DFT results

orthorhombic LaPd₂Te₂ [Pnma] by r2SCAN+rVV10 → net magnetization 0.0 μ_B/atom